Crystal  Space group  System  Method  Remark  Result
oxygen interstitial defect in a-Ga-Zn-O, Ga/Zn = 1/2  -  site that relaxes to a peroxide ion in charge state 0, with one O bonded to two Ga at 1.94 and 1.94 Å and the second O to two Zn at 2.05 and 2.06 Å  HSE06  a learned potential made the glass; not checked against measurements, and a related check on crystals missed; one site in one model; a lower form exists; includes a lasting rearrangement of the glass  (−2/0) thermodynamic transition level above the valence band edge 1.23 eV
a single Zr adatom on Cu(110)  -  -  r2SCAN+rVV10  this method missed its lab check on barriers; the adatom is metastable, as it's lower once it enters or rearranges the surface  lowest-barrier direction's hop activation energy 0.067 eV; Ea for hopping along the second-fastest diffusion direction 1.822 eV; activation energy for adatom exchange with a surface atom 0.071 eV
m-HfO2  -  Ta–S defect pair (Ta_Hf–S_O), most stable geometry for each charge state  HSE06  the supercell may bias an open shell's anisotropy; its two charges lie on unlike sites or axes; not checked against measurements  thermodynamic transition level ε(+1/0) relative to the valence band maximum at a hydrostatic volumetric strain of -1.5% 4.355 eV; thermodynamic transition level ε(+1/0) relative to the valence band maximum at a hydrostatic volumetric strain of +1.5% 4.290 eV; defect level E(+1/0) − Ev, (001) biaxial strain of -2% 4.463 eV; defect level E(+1/0) − Ev, (001) biaxial strain of +2% 4.221 eV; thermodynamic transition level ε(+1/0) relative to the valence band maximum, uniaxial stress along [100] giving -1% strain 4.369 eV; thermodynamic transition level ε(+1/0) relative to the valence band maximum, uniaxial stress along [100] giving +1% strain 4.261 eV
the aqueous cleavage of the Si-H bond of SiH2(CH3)-H (a cluster model of hydrogen-rich SiC or SiCO) by F⁻  -  3 further explicit waters, etchant at 1 mol/L, an alternative to the lowest path found, associative path  PBE0-D3(BJ)/SMD//B3LYP-D4  this method missed its lab check; rough, as a constrained structure stands in for a saddle  overall free-energy barrier ΔG‡ (25 °C, largest climb from the reactants or any earlier minimum) 108.4 kJ/mol
NbBr5(ads) → NbBr4(ads) + Br(ads) on NbSi2(10-12) (Si termination, Si precoverage 13.7 nm⁻²)  -  A = 1.53 nm²  rev-vdW-DF2  this method missed its lab check on clean surfaces' barriers; the layer has a lower arrangement that the search missed; the barrier may be too high, as the path starts above the reactants' lowest state; the surface itself rearranges; the clean surface was searched harder than the layer  change in transition-state energy from the clean surface, with both energies relative to the gas 1.43 eV
bare rutile GeO2(110)  -  ordered monolayer of the alcohol C10H5F17O (R-OH → RO* + H*, R = 1H,1H,2H,2H-perfluorodecyl, H* on a surface anion), 2.24 molecules per nm², 2 per cell  rev-vdW-DF2  this kind of calculation missed its lab check; sensitive to the slab's thickness; such tilts were far too large  average chain tilt angle with respect to the surface normal 49 deg
amorphous InGaZnO_x (In/Ga/Zn molar ratio 3/2/1)  -  O atom (neighbours In at 2.04 Å (which has 5 O), In at 2.07 Å (4 O), In at 2.25 Å (4 O); 3.54 Å from the defect) at an O vacancy (charge 0; the missing O was bonded to 2 In and 1 Ga; nearest metals In at 1.8 Å, In at 2.3 Å, Ga at 2.6 Å, Ga at 3.0 Å and Ga at 3.3 Å)  LAK with a full core hole on r2SCAN geometries  such values missed their lab check; a learned potential made the glass; it may ionize in a larger cell  oxygen K-edge absorption threshold shift ΔE relative to the same atom in the absence of the defect -1.05 eV; O K-edge XANES centroid shift (same atom, with defect minus without) -0.04 eV
surface reaction CH3OH_ads → CH2OH_ads + H_ads on Rh(111) with 11.9 × 10¹⁴ cm⁻² of preadsorbed F  -  A = 1.01 nm²  r2SCAN+rVV10//rev-vdW-DF2  the same calculation in rev-vdW-DF2 missed its lab check on clean surfaces' barriers; the barrier may be too high, as the path starts above the reactants' lowest state; any barrier to entering the layer is left out; only an estimate, as no saddle converged; the slab's lower magnetic state isn't used  transition-state energy relative to the gas-phase reactant -0.20 eV
Sn substituting for Cu at the (112)[1-10] symmetric tilt grain boundary in θ-CuAl2  -  1.21 solute atoms per nm²  r²SCAN  not checked against measurements; may include another fault beside the boundary; a lower structure may exist  segregation energy relative to the equivalent site in bulk CuAl2 (negative if bound), most stable site -0.45 eV
Rh segregated to the Σ3(110) twist grain boundary of bcc Mo  -  0.84 nm² per solute atom  PBEsol  the same calculation in r2SCAN missed its lab check  solute binding energy at the most stable site relative to a substitutional site in bulk Mo, negative if bound -0.48 eV
AlOs  No. 221  isolated 1.06 nm thick (110) slab, thickness of 5 atomic planes  PBEsol on rescaled r2SCAN geometries  this method missed its lab check on elements' work functions  electron work function 4.98 eV
W2C  No. 162  bound F–vacancy pair, with the vacancy on the W site,, F coordinated by 3 W and 1 C, vacancy formation energy included, F from HF releasing H2, removed W referenced to elemental W  r2SCAN+rVV10 on rescaled r2SCAN geometries  not checked against measurements  heat of solution without zero-point correction 2.21 eV; dissolution energy with r2SCAN zero-point correction 2.16 eV
amorphous-phase Si2N2O  -  reaction Si-N + CH3OH → Si-OCH3 + H-N of one molecule with one Si-N bond, avg. over 3 typical bond sites  PBE0-D3(BJ) on r2SCAN+rVV10 geometries  barely checked against measurements; a learned potential made the glass; probably about 0.2 eV too low, to judge by coupled cluster on molecules; at some sites the attacked bond doesn't fully break  ETS (vs. free gas + empty glass) 3.00 eV
zincblende ZnS  No. 216  S antisite on the Zn site, charge +2, Cs symmetry, local vibrational mode: the 3rd highest of 3 found about its light atoms, mostly of atoms other than the defect's S, in a phonon gap  r²SCAN  its lab check passed, but had no case like this; the structure may be metastable in r2SCAN; the ground state's spin is unsure; the defect has a further local mode, which wasn't calculated  vibrational isotope shift Δν in the harmonic approximation with the defect's S changed from ³²S to ³⁴S -0.4 cm-1; isotope shift of the harmonic wavenumber (³⁴S in place of ³²S at an S 1.98 Å from the defect's S) -2.5 cm-1
substitutional Si on a Ti site at the C54 TiSi2(001)/N-terminated wurtzite AlN(000-1) coincidence interface  -  one antisite per 0.79 nm² of interface, 4:9 surface-cell match, rotation angle 0.1°, AlN under 2.5% and 1.9% in-plane strain, a shortest, c longest  PBEsol  the same calculation in r2SCAN missed its lab check; an idealized interface, with no sites tried inside the AlN; the fracture surfaces are metastable; may depend strongly on the coverage; the conductor would break within itself first; includes a transfer of charge that parted faces wouldn't have  Rice–Wang strengthening energy per antisite atom on the AlN fracture surface (positive if strengthening, negative if embrittling) -4.49 eV
(110)-oriented aluminum with 2.2 × 10¹⁴ oxygen atoms/cm² added to its bare surface  -  recoil ejection of AlO from the surface, outward-normal kick to the whole AlO group incl. shared ligands, 6 Al-Al, 1 Al-O and 2 O-Al bonds to the surface, Al 1.29 Å below the highest atom, 0.90 nm² cell, 0 K  RPBE on r2SCAN geometries  the same calculation in r2SCAN missed its lab check on differences between elements' cohesive energies  ΔE for removal of neutral AlO to infinity (all atoms frozen) 6.03 eV
Al/Ru-terminated RuAl(110) with adsorbed HF  -  -  rev-vdW-DF2  this method missed its lab check  Ead (negative = bound) -0.26 eV
self-trapped holes (a peroxide at charge +2) in amorphous Ga-Zn oxide (Ga:Zn = 1:5)  -  Fermi level at EC, referenced to the pristine film  HISS  a learned potential made the glass; not checked against measurements, and a related check on crystals missed  σ of E_f over sites at EF = VBM, q = +2 0.48 eV
θ-Al2O3  C2/m  Mg on Al's site, charge 0, spin 1/2, on the Al site with 6 O at a mean 1.93 Å, about C1 symmetry, nucleus: O with 3 Al at 1.76 to 1.90 Å, 2.94 Å from the atom with the most spin  DD-PBE0 on HSE06 geometries  HSE06, which gave the structure, may spread the hole too far  Fermi contact hyperfine coupling a_iso of ¹⁷O -5.80 MHz; anisotropic ¹⁷O hyperfine coupling constant b (A∥ = a + 2b) -4.97 MHz; nuclear quadrupole coupling constant of ¹⁷O 2.62 MHz; ∫(ρ↑ − ρ↓) dV over the atom's Voronoi cell 0.025 electrons
H:Si(001)-2×1  -  reaction GeH3SiH3(g) + H* → SiH3* + GeH4(g) (exchange with a surface group; the molecule's Si atom gives one of its own H atoms to the leaving group, and takes the surface's) at a surface Si atom, simulation cell of area 2.36 nm²  r2SCAN+rVV10  its k-points omit Γ, so the gap may be too wide  E_LUMO − E_vac of the slab after reaction, with any gaseous byproduct removed -3.41 eV
the reaction Al(CH3)3I* → Al(CH3)2I* + CH3* on Al-terminated D023-ZrAl3(110)  -  -  optB88-vdW//rev-vdW-DF2  this method puts whole depositions too far uphill; an adsorbate has partly split  ΔE_rxn (species adsorbed separately) -0.31 eV
amorphous-phase La2Si2O7  -  reaction La-O + H2 → La-H + H-O of one molecule with one La-O bond, at a representative 2.64 Å La–O bond, with the attacked La coordinated by 8 O, and the leaving O by 1 Si and 3 La at 94°, 98° and 113° to that bond  PBE0-D3(BJ) on r2SCAN+rVV10 geometries  a learned potential made the glass  calculated Γ-point band gap of the cell before the molecule is introduced 6.96 eV; calculated reactant-state energy gap of the cell at the Gamma point (molecule alongside) 7.04 eV
amorphous Ta2O5 with 4.7×10¹⁴ OH/cm²  -  reaction O-Ti(NMe2)3* + H2O → O-Ti(NMe2)2(OH)* + HNMe2 (co-reactant's ligand exchange; following O-H* + Ti(NMe2)4 → O-Ti(NMe2)3* + HNMe2; the grafted Ti is bonded to two O and one OH of the surface), surface supercell of 1.27 nm²  rev-vdW-DF2//r2SCAN+rVV10  not checked against measurements; one patch of a glass that a learned potential made; other bonds change too  ΔE_rxn from the separated reactants to the separated products -0.45 eV; pre-desorption reaction energy, from separated reactants to adsorbed products -1.07 eV; energy of desorption of the gaseous product 0.62 eV
vacuum-separated Hf0.5Zr0.5O2 (001) slab containing 6 cation planes and constructed from the non-centrosymmetric orthorhombic structure (space group Pca2_1)  -  P along c, Hf/Zr alternating planes, 1×2, +P face capped with 2 OH⁻ and −P face with 2 H⁺, 1×Mg_Hf and 1×V_O per 53 Å² cell, dopants in the centre layers  one-shot HSE06 on r2SCAN+rVV10 orbitals and geometries  not checked against measurements; the doped film is only metastable; includes a rearrangement of a face  Mg doping energy relative to NaCl-structure MgO as reactant and monoclinic HfO2 as product 0.694 eV per Mg